First-principles data

| Compound | System | Theory | Remark | Vacancy-hop activation energy relative to Pd self-diffusion (migration barrier difference minus binding energy) [eV] |
|---|---|---|---|---|
| Zn_Pd substitutional defect in amorphous Pd80Si20 | mean over sites | r2SCAN | this method missed its lab check; a learned potential made the glass; some hops end in hardly any well; only 2 sites gave a value; sites were chosen for an easy hop of the host's atom | -0.16 |